DFT results

Calculations on rhombohedral lithium cobalt chromium oxide (Li3CoCr3O8) (R-3m, no. 166) with r2SCAN+U yield a CBM effective mass of 2.00 m₀.
With r2SCAN+rVV10, we obtain for monoclinic CH2ClF (P2_1, no. 4) a CBM effective mass of 4.00 m₀.
Calculations on rhombohedral barium bismuth tantalum oxide (Ba2BiTaO6) (R-3, no. 148) with r2SCAN meta-GGA yield a CBM effective mass of 0.56 m₀.
Calculations on double perovskite Ca2InSbO6 with r2SCAN meta-GGA yield a CBM effective mass of 0.43 m₀.
With r2SCAN meta-GGA, we obtain for ErMo2SbO9 (C2/c) a CBM effective mass of 2.70 m₀.
Calculations on monoclinic manganese vanadium oxide (Mn2VO4) (Cm, no. 8) with r2SCAN+U yield a CBM effective mass of 2.30 m₀.
Calculations on Ca2Mg2Bi3 (C2/m) with r2SCAN+rVV10 yield a CBM effective mass of 0.22 m₀.
With r2SCAN+U, we obtain for CrTa2O5N (Cm) a CBM effective mass of 1.20 m₀.